[transition-state theory on ωB97M-V//r2SCAN+rVV10] a-Al2O3 (7.2 OH/nm²), MoO2Cl2 adsorbed on a full inhibitor layer of butylamine (bound by BuNH2 + OH* → C4H10N* + H2O; 3.6 per nm²), 1.11 nm² supercell (remark: not checked against measurements; one patch of a glass that a learned potential made; the slab has a lower form; with estimated vibrations): Arrhenius Ea for molecular desorption at 400 °C = 1.02 eV, decadic logarithm of the molecular desorption rate constant in s⁻¹ at 250 °C = 7.9, decadic logarithm of the molecular desorption rate constant in s⁻¹ at 400 °C = 10.1, decadic logarithm of the molecular desorption rate constant in s⁻¹ at 550 °C = 11.5
[transition-state theory on rev-vdW-DF2//r2SCAN+rVV10] a-Ta2O5 (4.7 OH/nm²), H2O adsorbed on a full inhibitor layer of butanethiol (bound by BuSH + OH* → C4H9S* + H2O; 3.1 per nm²), 1.27 nm² supercell (remark: r2SCAN+rVV10 missed its lab check on layers' densities and losses; one patch of a glass that a learned potential made; the slab has a lower form): Arrhenius Ea for molecular desorption at 250 °C = 0.69 eV, decadic logarithm of the molecular desorption rate constant in s⁻¹ at 150 °C = 8.5, decadic logarithm of the molecular desorption rate constant in s⁻¹ at 250 °C = 10.1, decadic logarithm of the molecular desorption rate constant in s⁻¹ at 350 °C = 11.1, decadic logarithm of the molecular desorption rate constant in s⁻¹ at 450 °C = 11.9
[transition-state theory on r2SCAN+rVV10] O-precovered Mo(110) (θ = 0.5 ML, threefold hollows, 2×1 structure), (dimethylamino)trimethylsilane adsorbed, 1.12 nm² supercell (remark: not checked against measurements): Arrhenius Ea for molecular desorption at 250 °C = 0.81 eV, log10 of the attempt frequency for molecular desorption in s⁻¹ at 250 °C = 19.1, decadic logarithm of the molecular desorption rate constant in s⁻¹ at 150 °C = 9.4, decadic logarithm of the molecular desorption rate constant in s⁻¹ at 250 °C = 11.3, decadic logarithm of the molecular desorption rate constant in s⁻¹ at 350 °C = 12.5
[transition-state theory on optB88-vdW//r2SCAN+rVV10] bare W(110), HfI4 adsorbed on a full inhibitor layer of pyridine (bound by pyridine → C5H4N* + ½ H2; 4.7 per nm²), less one molecule per cell,, 1.48 nm² cell (remark: not checked against measurements; it binds more strongly between the inhibitors; with estimated vibrations): Arrhenius Ea for molecular desorption at 250 °C = 0.91 eV, decadic logarithm of the molecular desorption rate constant in s⁻¹ at 150 °C = 7.1, decadic logarithm of the molecular desorption rate constant in s⁻¹ at 250 °C = 9.2, decadic logarithm of the molecular desorption rate constant in s⁻¹ at 350 °C = 10.6
[transition-state theory on r2SCAN+rVV10] clean Ru(0001) surface, RuO4 adsorbed on a full inhibitor layer of ethanethiol (bound by EtSH → C2H5S* + ½ H2; 6.3 per nm²), less one molecule per cell,, 1.57 nm² supercell (remark: not checked against measurements; the inhibitors move aside, over an unknown barrier; with estimated vibrations): Arrhenius Ea for molecular desorption at 250 °C = 3.30 eV, log10 of the attempt frequency for molecular desorption in s⁻¹ at 250 °C = 17.7, decadic logarithm of the molecular desorption rate constant in s⁻¹ at 150 °C = -21.6, decadic logarithm of the molecular desorption rate constant in s⁻¹ at 250 °C = -14.1, decadic logarithm of the molecular desorption rate constant in s⁻¹ at 350 °C = -9.0
[transition-state theory on r2SCAN+rVV10] a-SiO2 (4.1 OH/nm²), AlCl3 adsorbed on a full inhibitor layer of (dimethylamino)trimethylsilane (bound by SiMe3(NMe2) + H* → SiC3H9* + C2H7N; 2.8 per nm²), 1.45 nm² supercell (remark: not checked against measurements; one patch of a glass that a learned potential made; the slab has a lower form; with estimated vibrations): Arrhenius Ea for molecular desorption at 250 °C = 0.81 eV, log10 of the attempt frequency for molecular desorption in s⁻¹ at 250 °C = 17.5, decadic logarithm of the molecular desorption rate constant in s⁻¹ at 150 °C = 7.8, decadic logarithm of the molecular desorption rate constant in s⁻¹ at 250 °C = 9.7, decadic logarithm of the molecular desorption rate constant in s⁻¹ at 350 °C = 10.9
[transition-state theory on r2SCAN+rVV10] model native oxide of W: a-WO3, 4.1 OH nm⁻², dichlorobis(cyclopentadienyl)hafnium adsorbed, 1.46 nm² supercell (remark: not checked against measurements; one patch of a glass that a learned potential made): Arrhenius Ea for molecular desorption at 250 °C = 0.91 eV, log10 of the attempt frequency for molecular desorption in s⁻¹ at 250 °C = 17.9, decadic logarithm of the molecular desorption rate constant in s⁻¹ at 150 °C = 6.9, decadic logarithm of the molecular desorption rate constant in s⁻¹ at 250 °C = 9.1, decadic logarithm of the molecular desorption rate constant in s⁻¹ at 350 °C = 10.5, decadic logarithm of the molecular desorption rate constant in s⁻¹ at 450 °C = 11.4
[transition-state theory on optB88-vdW//r2SCAN+rVV10] clean C54-TiSi2(001), tricarbonyl(cycloheptatriene)molybdenum adsorbed, 1.57 nm² supercell (remark: not checked against measurements; a lower, reacted state exists; includes a rearrangement of the surface; the adsorbed molecule has a nearly broken bond; the slab has a lower form): Arrhenius Ea for molecular desorption at 250 °C = 2.98 eV, decadic logarithm of the molecular desorption rate constant in s⁻¹ at 150 °C = -15.4, decadic logarithm of the molecular desorption rate constant in s⁻¹ at 250 °C = -8.6, decadic logarithm of the molecular desorption rate constant in s⁻¹ at 350 °C = -4.0, decadic logarithm of the molecular desorption rate constant in s⁻¹ at 450 °C = -0.7
[transition-state theory on ωB97M-V//r2SCAN+rVV10] amorphous Si3N4 with 4.3 F and 4.3 NH per nm², (dimethylamino)trimethylsilane adsorbed, 1.16 nm² cell (remark: not checked against measurements; one patch of a glass that a learned potential made; the slab has a lower form): Arrhenius Ea for molecular desorption at 250 °C = 0.71 eV, decadic logarithm of the molecular desorption rate constant in s⁻¹ at 150 °C = 9.6, decadic logarithm of the molecular desorption rate constant in s⁻¹ at 250 °C = 11.2, decadic logarithm of the molecular desorption rate constant in s⁻¹ at 350 °C = 12.3, decadic logarithm of the molecular desorption rate constant in s⁻¹ at 450 °C = 13.1
[transition-state theory on ωB97M-V//r2SCAN+rVV10] AlN(0001) with 0.75 ML NH2 + 0.25 ML NH3 on the surface Al atoms, tricarbonyl(cycloheptatriene)molybdenum adsorbed, 1.00 nm² supercell (remark: not checked against measurements; the polar slab has an unscreened field): Arrhenius Ea for molecular desorption at 250 °C = 0.65 eV, decadic logarithm of the molecular desorption rate constant in s⁻¹ at 150 °C = 9.9, decadic logarithm of the molecular desorption rate constant in s⁻¹ at 250 °C = 11.4, decadic logarithm of the molecular desorption rate constant in s⁻¹ at 350 °C = 12.4, decadic logarithm of the molecular desorption rate constant in s⁻¹ at 450 °C = 13.1
[transition-state theory on rev-vdW-DF2//r2SCAN+rVV10] clean Cu(111) surface, RuO4 adsorbed on a full inhibitor layer of methanesulfonic acid (bound by MeSO3H → CH3SO3* + ½ H2; 5.4 per nm²), less one molecule per cell,, 1.48 nm² supercell (remark: not checked against measurements; the inhibitors move aside, over an unknown barrier; the reference layer relaxed to a lower form; with estimated vibrations): Arrhenius Ea for molecular desorption at 250 °C = 1.22 eV, decadic logarithm of the molecular desorption rate constant in s⁻¹ at 150 °C = 2.5, decadic logarithm of the molecular desorption rate constant in s⁻¹ at 250 °C = 5.3, decadic logarithm of the molecular desorption rate constant in s⁻¹ at 350 °C = 7.2
[transition-state theory on rev-vdW-DF2//r2SCAN+rVV10] bare Pt(111), tricarbonyl(trimethylenemethane)ruthenium adsorbed on a full inhibitor layer of aniline (bound by aniline → aniline*; 1.8 per nm²), less one molecule per cell,, 1.67 nm² cell (remark: not checked against measurements; with estimated vibrations): Arrhenius Ea for molecular desorption at 250 °C = 3.32 eV, decadic logarithm of the molecular desorption rate constant in s⁻¹ at 150 °C = -20.7, decadic logarithm of the molecular desorption rate constant in s⁻¹ at 250 °C = -13.1, decadic logarithm of the molecular desorption rate constant in s⁻¹ at 350 °C = -8.0
[transition-state theory on r2SCAN+rVV10] bare tetragonal W2N(001), of the β-Mo2N type, RuO4 adsorbed, 1.46 nm² supercell (remark: not checked against measurements; the slab has a lower form): Arrhenius Ea for molecular desorption at 250 °C = 11.37 eV, log10 of the attempt frequency for molecular desorption in s⁻¹ at 250 °C = 18.4, decadic logarithm of the molecular desorption rate constant in s⁻¹ at 150 °C = -117.1, decadic logarithm of the molecular desorption rate constant in s⁻¹ at 250 °C = -91.2, decadic logarithm of the molecular desorption rate constant in s⁻¹ at 350 °C = -73.6, decadic logarithm of the molecular desorption rate constant in s⁻¹ at 450 °C = -61.0
[transition-state theory on r2SCAN+rVV10] wurtzite CoO(0001) with 5.7 bridging OH per nm² (a model of cobalt's native oxide), (dimethylamino)trimethylsilane adsorbed, 1.40 nm² cell (remark: not checked against measurements): Arrhenius Ea for molecular desorption at 250 °C = 0.71 eV, log10 of the attempt frequency for molecular desorption in s⁻¹ at 250 °C = 17.6, decadic logarithm of the molecular desorption rate constant in s⁻¹ at 150 °C = 9.1, decadic logarithm of the molecular desorption rate constant in s⁻¹ at 250 °C = 10.8, decadic logarithm of the molecular desorption rate constant in s⁻¹ at 350 °C = 11.9, decadic logarithm of the molecular desorption rate constant in s⁻¹ at 450 °C = 12.6
[transition-state theory on optB88-vdW//r2SCAN+rVV10] a-InGaZnO4 (6.9 OH/nm²), MoO2Cl2 adsorbed, 1.16 nm² supercell (remark: not checked against measurements; one patch of a glass that a learned potential made; the adsorbed molecule has a nearly broken bond; the slab has a lower form): Arrhenius Ea for molecular desorption at 250 °C = 1.75 eV, decadic logarithm of the molecular desorption rate constant in s⁻¹ at 150 °C = -1.5, decadic logarithm of the molecular desorption rate constant in s⁻¹ at 250 °C = 2.5, decadic logarithm of the molecular desorption rate constant in s⁻¹ at 350 °C = 5.2, decadic logarithm of the molecular desorption rate constant in s⁻¹ at 450 °C = 7.1
[transition-state theory on rev-vdW-DF2//r2SCAN+rVV10] clean Co(0001) surface, bis(cyclopentadienyl)cobalt adsorbed on a full inhibitor layer of (dimethylamino)trimethylsilane (bound by SiMe3(NMe2) → SiC5H14N* + ½ H2; 2.0 per nm²), less one molecule per cell,, 1.47 nm² supercell (remark: not checked against measurements; with estimated vibrations): Arrhenius Ea for molecular desorption at 250 °C = 1.03 eV, decadic logarithm of the molecular desorption rate constant in s⁻¹ at 150 °C = 4.2, decadic logarithm of the molecular desorption rate constant in s⁻¹ at 250 °C = 6.5, decadic logarithm of the molecular desorption rate constant in s⁻¹ at 350 °C = 8.1
[transition-state theory on optB88-vdW//r2SCAN+rVV10] amorphous Si2N2O functionalized with NH2 at 1.7/nm², OH at 3.4/nm² and NH at 3.4/nm², MoO2Cl2 adsorbed on a full inhibitor layer of (dimethylamino)trimethylsilane (bound by SiMe3(NMe2) + H* → SiC3H9* + C2H7N; 2.5 per nm²), less one molecule per cell,, 1.18 nm² supercell (remark: not checked against measurements; one patch of a glass that a learned potential made; the slab has a lower form; with estimated vibrations): Arrhenius Ea for molecular desorption at 400 °C = 1.10 eV, decadic logarithm of the molecular desorption rate constant in s⁻¹ at 250 °C = 8.2, decadic logarithm of the molecular desorption rate constant in s⁻¹ at 400 °C = 10.6, decadic logarithm of the molecular desorption rate constant in s⁻¹ at 550 °C = 12.1
[transition-state theory on HSE06-D3(BJ)//r2SCAN+rVV10] bare Si0.5Ge0.5(100), with buckled dimers (p(2×2)), PH3 adsorbed, 1.22 nm² cell (remark: not checked against measurements; one random arrangement of the alloy): Arrhenius Ea for molecular desorption at 250 °C = 1.25 eV, decadic logarithm of the molecular desorption rate constant in s⁻¹ at 150 °C = 0.8, decadic logarithm of the molecular desorption rate constant in s⁻¹ at 250 °C = 3.6, decadic logarithm of the molecular desorption rate constant in s⁻¹ at 350 °C = 5.6, decadic logarithm of the molecular desorption rate constant in s⁻¹ at 450 °C = 6.9
[transition-state theory on r2SCAN+rVV10] a-HfO2 (6.7 OH/nm²), tetrakis(ethylmethylamido)hafnium adsorbed on a full inhibitor layer of bis(dimethylamino)dimethylsilane (bound by SiMe2(NMe2)2 + H* → SiC4H12N* + C2H7N; 1.7 per nm²), 1.19 nm² supercell (remark: not checked against measurements; one patch of a glass that a learned potential made; with estimated vibrations): Arrhenius Ea for molecular desorption at 250 °C = 0.91 eV, log10 of the attempt frequency for molecular desorption in s⁻¹ at 250 °C = 20.4, decadic logarithm of the molecular desorption rate constant in s⁻¹ at 150 °C = 9.6, decadic logarithm of the molecular desorption rate constant in s⁻¹ at 250 °C = 11.7, decadic logarithm of the molecular desorption rate constant in s⁻¹ at 350 °C = 13.0
[transition-state theory on ωB97M-V//r2SCAN+rVV10] monoclinic ZrO2(-111), hydroxylated (4.5 bridging OH per nm²), tricarbonyl(trimethylenemethane)ruthenium adsorbed on a full inhibitor layer of acetic acid (bound by AcOH + OH* → C2H3O2* + H2O; 4.5 per nm²), less one molecule per cell,, 1.33 nm² supercell (remark: not checked against measurements; with estimated vibrations): Arrhenius Ea for molecular desorption at 250 °C = 0.89 eV, decadic logarithm of the molecular desorption rate constant in s⁻¹ at 150 °C = 6.9, decadic logarithm of the molecular desorption rate constant in s⁻¹ at 250 °C = 9.0, decadic logarithm of the molecular desorption rate constant in s⁻¹ at 350 °C = 10.3